1. P42/nmc Hf$_{0.5}$Zr$_{0.5}$O$_2$ containing 6.25 cation% Al, 3.12 cation% Ce and compensating vacancies on 1.56% of O sites, fully relaxed Zr$_{15}$Hf$_{14}$Al$_2$CeO$_{63}$ supercell, one special quasi-random structure: LDA (remark: not checked against measurements; the tetragonal cell is distorted, and is tetragonal only on average) minimum pseudocubic lattice parameter 5.021 Å, length of the middle pseudocubic axis 5.039 Å, longest pseudocubic axis 5.130 Å
2. HfO$_2$ in the tetragonal P42/nmc structure with Cd replacing 9.38% of the cations, charge-balanced by vacancies on 4.69% of the O sites, fully relaxed Hf$_{29}$Cd$_3$O$_{61}$ supercell, one special quasi-random structure: r2SCAN+rVV10 (remark: not checked against measurements; the tetragonal cell is distorted, and is tetragonal only on average) minimum pseudocubic lattice parameter 5.087 Å, length of the middle pseudocubic axis 5.087 Å, longest pseudocubic axis 5.130 Å
3. tetragonal (P42/nmc) Hf0.5Zr0.5O2 with Gd on 12.5% of the cation sites, Ce on 6.25% of the cation sites and compensating vacancies on 3.12% of the O sites, stress-free, one quasi-random Hf13Zr13Gd4Ce2O62 cell: LDA (remark: not checked against measurements; the tetragonal cell is distorted, and is tetragonal only on average; nearer to cubic than to tetragonal) minimum pseudocubic lattice parameter 5.093 Å, length of the middle pseudocubic axis 5.103 Å, longest pseudocubic axis 5.109 Å
4. monoclinic (P21/c) HfO2 with Zr on 25% of the cation sites, with the dopants filling adjacent cation planes in turn, normal to the polar phase's a axis, stress-free, Hf24Zr8O64 cell: r2SCAN+rVV10 minimum pseudocubic lattice parameter 5.099 Å, length of the middle pseudocubic axis 5.196 Å, longest pseudocubic axis 5.267 Å
5. m-ZrO$_2$ (space group P21/c) with substitutional Al at 6.25% of cation sites and F at 3.12% of anion sites, fully relaxed Zr$_{30}$Al$_2$O$_{62}$F$_2$ supercell, one special quasi-random structure: r2SCAN+rVV10 (remark: not checked against measurements) minimum pseudocubic lattice parameter 5.126 Å, length of the middle pseudocubic axis 5.165 Å, longest pseudocubic axis 5.329 Å
6. tetragonal (P42/nmc) Hf0.5Zr0.5O2 with Nb on 12.5% of the cation sites and N on 6.25% of the anion sites, stress-free, one quasi-random Hf14Zr14Nb4O60N4 cell: r2SCAN+rVV10 (remark: not checked against measurements) minimum pseudocubic lattice parameter 5.063 Å, length of the middle pseudocubic axis 5.063 Å, longest pseudocubic axis 5.218 Å
7. Hf$_{0.5}$Zr$_{0.5}$O$_2$ in the tetragonal P42/nmc structure with Mn replacing 6.25% of the cations, charge-balanced by vacancies on 3.12% of the O sites, fully relaxed Hf$_{15}$Zr$_{15}$Mn$_2$O$_{62}$ supercell, one special quasi-random structure: HSE06 (remark: not checked against measurements) minimum pseudocubic lattice parameter 5.076 Å, length of the middle pseudocubic axis 5.078 Å, longest pseudocubic axis 5.164 Å
8. Ba:ZrO$_2$ in the antipolar Pbca phase, 3.12 cation% Ba, with compensating V_O on 1.56% of O sites, polar-phase (001) in-plane lattice, ε$_∥$ = +1%, this phase in its lowest-energy epitaxial orientation, single quasirandom Zr$_{31}$BaO$_{63}$ supercell: r2SCAN (remark: not checked against measurements) minimum pseudocubic lattice parameter 5.024 Å, length of the middle pseudocubic axis 5.125 Å, longest pseudocubic axis 5.361 Å
9. m-ZrO$_2$ (space group P21/c) with substitutional Ta at 3.12% of cation sites and N at 1.56% of anion sites, fully relaxed Zr$_{31}$TaO$_{63}$N supercell, one special quasi-random structure: HSE06 (remark: not checked against measurements) minimum pseudocubic lattice parameter 5.145 Å, length of the middle pseudocubic axis 5.190 Å, longest pseudocubic axis 5.322 Å
10. antipolar orthorhombic (Pbca) ZrO2 with Bi on 18.8% of the cation sites and compensating vacancies on 4.69% of the O sites, stress-free, one quasi-random Zr26Bi6O61 cell: LDA (remark: not checked against measurements) minimum pseudocubic lattice parameter 5.032 Å, length of the middle pseudocubic axis 5.121 Å, longest pseudocubic axis 5.287 Å
11. monoclinic (P21/c) HfO2 with Y on 6.25% of the cation sites and Nb on 6.25% of the cation sites, stress-free, one quasi-random Hf28Y2Nb2O64 cell: LDA (remark: not checked against measurements) minimum pseudocubic lattice parameter 5.057 Å, length of the middle pseudocubic axis 5.153 Å, longest pseudocubic axis 5.218 Å
12. Gd/Ta-codoped HfO$_2$ in the antipolar Pbca phase, 6.25 cation% Gd and 6.25 cation% Ta, fully relaxed Hf$_{28}$Gd$_2$Ta$_2$O$_{64}$ supercell, one special quasi-random structure: r2SCAN+rVV10 (remark: not checked against measurements) minimum pseudocubic lattice parameter 5.010 Å, length of the middle pseudocubic axis 5.064 Å, longest pseudocubic axis 5.230 Å
13. Pca2₁ HfO$_2$ with 3.12% Sr on cation sites, compensated by vacancies on 1.56% of O sites, polar-phase (111) in-plane lattice, ε$_∥$ = +1%, this phase in its lowest-energy epitaxial orientation, single quasirandom Hf$_{31}$SrO$_{63}$ supercell: r2SCAN+rVV10 (remark: not checked against measurements) minimum pseudocubic lattice parameter 5.044 Å, length of the middle pseudocubic axis 5.083 Å, longest pseudocubic axis 5.266 Å
14. monoclinic (P21/c) Hf$_{0.5}$Zr$_{0.5}$O$_2$ where Al and Ga occupy 6.25% and 6.25% of the cation sites and compensating vacancies occupy 3.12% of the O sites, fully relaxed Hf$_{14}$Zr$_{14}$Al$_2$Ga$_2$O$_{62}$ supercell, one special quasi-random structure: r2SCAN+rVV10 (remark: not checked against measurements) minimum pseudocubic lattice parameter 5.087 Å, length of the middle pseudocubic axis 5.141 Å, longest pseudocubic axis 5.280 Å
15. Sc-substituted Pbca Hf$_{0.5}$Zr$_{0.5}$O$_2$ (6.25% of cation sites) carrying both compensating (1.56%) and uncompensated (1.56%) vacancies on the O sublattice, fully relaxed Hf$_{15}$Zr$_{15}$Sc$_2$O$_{62}$ supercell, one special quasi-random structure: r2SCAN (remark: not checked against measurements) minimum pseudocubic lattice parameter 5.028 Å, length of the middle pseudocubic axis 5.080 Å, longest pseudocubic axis 5.240 Å
16. non-polar orthorhombic Hf$_{0.25}$Zr$_{0.75}$O$_2$ (space group Pbcn), fully relaxed Zr$_{24}$Hf$_8$O$_{64}$ supercell, one special quasi-random structure: PBEsol minimum pseudocubic lattice parameter 4.966 Å, length of the middle pseudocubic axis 5.197 Å, longest pseudocubic axis 5.683 Å
17. Sm:HfO$_2$ in the antipolar Pbca phase, 12.5 cation% Sm, with compensating V_O on 3.12% of O sites, fully relaxed Hf$_{28}$Sm$_4$O$_{62}$ supercell, one special quasi-random structure: PBEsol (remark: not checked against measurements) minimum pseudocubic lattice parameter 5.066 Å, length of the middle pseudocubic axis 5.123 Å, longest pseudocubic axis 5.227 Å
18. P21/c monoclinic phase of Hf$_{0.5}$Zr$_{0.5}$O$_2$ with Y dopants at 18.8% of cation sites and charge-neutralizing O vacancies at 4.69% of sites, fully relaxed Hf$_{13}$Zr$_{13}$Y$_6$O$_{61}$ supercell, one special quasi-random structure: PBEsol minimum pseudocubic lattice parameter 5.184 Å, length of the middle pseudocubic axis 5.211 Å, longest pseudocubic axis 5.324 Å
19. Hf$_{0.5}$Zr$_{0.5}$O$_2$, orthorhombic Pbca, antipolar, V_O site fraction 1.56%, uncompensated, polar-phase (001) in-plane lattice, ε$_∥$ = -2%, this phase in its lowest-energy epitaxial orientation, single quasirandom Hf$_{16}$Zr$_{16}$O$_{63}$ supercell: LDA (remark: not checked against measurements) minimum pseudocubic lattice parameter 4.897 Å, length of the middle pseudocubic axis 5.093 Å, longest pseudocubic axis 5.195 Å
20. centrosymmetric orthorhombic HfO$_2$ (space group Pbcn) with 6.25% of the cations replaced by Sn and 1.56% of the O sites left vacant without charge compensation, fully relaxed Hf$_{30}$Sn$_2$O$_{63}$ supercell, one special quasi-random structure: PBEsol (remark: not checked against measurements) minimum pseudocubic lattice parameter 4.905 Å, length of the middle pseudocubic axis 5.199 Å, longest pseudocubic axis 5.707 Å
21. Ca:ZrO$_2$ in the antipolar Pbca phase, 3.12 cation% Ca, with compensating V_O on 1.56% of O sites, polar-phase (111) in-plane lattice, ε$_∥$ = -2%, this phase in its lowest-energy epitaxial orientation, single quasirandom Zr$_{31}$CaO$_{63}$ supercell: PBEsol (remark: not checked against measurements) minimum pseudocubic lattice parameter 5.000 Å, length of the middle pseudocubic axis 5.061 Å, longest pseudocubic axis 5.216 Å
22. monoclinic ZrO$_2$ (P21/c) alloyed with La and Nb at 6.25% and 6.25% of the metal sites, respectively, polar-phase (001) in-plane lattice, ε$_∥$ = +2%, this phase in its lowest-energy epitaxial orientation, single quasirandom Zr$_{28}$La$_2$Nb$_2$O$_{64}$ supercell: r2SCAN+rVV10 (remark: not checked against measurements) minimum pseudocubic lattice parameter 5.179 Å, length of the middle pseudocubic axis 5.199 Å, longest pseudocubic axis 5.399 Å
23. monoclinic (P21/c) HfO2 with Ba on 3.12% of the cation sites and compensating vacancies on 1.56% of the O sites, clamped to the polar phase's (001) plane at 0% biaxial strain, in its own lowest orientation, one quasi-random Hf31BaO63 cell: LDA (remark: not checked against measurements) minimum pseudocubic lattice parameter 4.979 Å, length of the middle pseudocubic axis 5.202 Å, longest pseudocubic axis 5.215 Å
24. P21/c ZrO$_2$ with 6.25% of the cations replaced by Ti, polar-phase (001) in-plane lattice, ε$_∥$ = -1%, this phase in its lowest-energy epitaxial orientation, single quasirandom Zr$_{30}$Ti$_2$O$_{64}$ supercell: LDA (remark: not checked against measurements) minimum pseudocubic lattice parameter 4.945 Å, length of the middle pseudocubic axis 5.149 Å, longest pseudocubic axis 5.258 Å
25. antipolar orthorhombic (Pbca) Hf0.5Zr0.5O2 with Si on 6.25% of the cation sites, clamped to the polar phase's (001) plane at -3% biaxial strain, in its own lowest orientation, one quasi-random Hf15Zr15Si2O64 cell: PBEsol (remark: not checked against measurements) minimum pseudocubic lattice parameter 4.867 Å, length of the middle pseudocubic axis 5.124 Å, longest pseudocubic axis 5.221 Å
26. Pca2₁ Hf$_{0.5}$Zr$_{0.5}$O$_2$ with 6.25% Y on cation sites, compensated by vacancies on 1.56% of O sites, polar-phase (001) in-plane lattice, ε$_∥$ = -3%, this phase in its lowest-energy epitaxial orientation, single quasirandom Hf$_{15}$Zr$_{15}$Y$_2$O$_{63}$ supercell: r2SCAN (remark: not checked against measurements) minimum pseudocubic lattice parameter 4.915 Å, length of the middle pseudocubic axis 5.120 Å, longest pseudocubic axis 5.338 Å
27. monoclinic (P21/c) HfO$_2$ where Gd and Sc occupy 6.25% and 6.25% of the cation sites and compensating vacancies occupy 3.12% of the O sites, fully relaxed Hf$_{28}$Gd$_2$Sc$_2$O$_{62}$ supercell, one special quasi-random structure: r2SCAN (remark: not checked against measurements) minimum pseudocubic lattice parameter 5.154 Å, length of the middle pseudocubic axis 5.186 Å, longest pseudocubic axis 5.307 Å
28. Sc:Hf$_{0.5}$Zr$_{0.5}$O$_2$ in the antipolar Pbca phase, 6.25 cation% Sc, with compensating V_O on 1.56% of O sites, polar-phase (111) in-plane lattice, ε$_∥$ = +3%, this phase in its lowest-energy epitaxial orientation, single quasirandom Hf$_{15}$Zr$_{15}$Sc$_2$O$_{63}$ supercell: LDA (remark: not checked against measurements) minimum pseudocubic lattice parameter 5.040 Å, length of the middle pseudocubic axis 5.089 Å, longest pseudocubic axis 5.238 Å
29. monoclinic ZrO$_2$ (P21/c) alloyed with Al and Ta at 6.25% and 6.25% of the metal sites, respectively, fully relaxed Zr$_{28}$Al$_2$Ta$_2$O$_{64}$ supercell, one special quasi-random structure: r2SCAN+rVV10 (remark: not checked against measurements) minimum pseudocubic lattice parameter 5.106 Å, length of the middle pseudocubic axis 5.157 Å, longest pseudocubic axis 5.311 Å
30. P21/c monoclinic phase of ZrO$_2$ with Ba dopants at 6.25% of cation sites and charge-neutralizing O vacancies at 3.12% of sites, polar-phase (001) in-plane lattice, ε$_∥$ = -2%, this phase in its lowest-energy epitaxial orientation, single quasirandom Zr$_{30}$Ba$_2$O$_{62}$ supercell: PBEsol (remark: not checked against measurements) minimum pseudocubic lattice parameter 4.948 Å, length of the middle pseudocubic axis 5.193 Å, longest pseudocubic axis 5.381 Å
31. ferroelectric orthorhombic (Pca2_1) HfO$_2$ with 1.56% uncompensated oxygen vacancies (per O site), sharing the in-plane lattice of the polar phase's (111) film at 0% biaxial strain, in the orientation where its own energy is lowest, Hf$_{32}$O$_{63}$ computational cell: PBEsol (remark: not checked against measurements) minimum pseudocubic lattice parameter 5.017 Å, length of the middle pseudocubic axis 5.034 Å, longest pseudocubic axis 5.225 Å
32. vacancy-compensated monoclinic P21/c HfO$_2$ (6.25 cation% Al, 1.56% of O sites vacant) with the dopants in successively filled adjacent cation layers perpendicular to [010] of the polar phase, Hf$_{30}$Al$_2$O$_{63}$ cell at its equilibrium lattice parameters: PBEsol (remark: not checked against measurements) minimum pseudocubic lattice parameter 5.082 Å, length of the middle pseudocubic axis 5.149 Å, longest pseudocubic axis 5.274 Å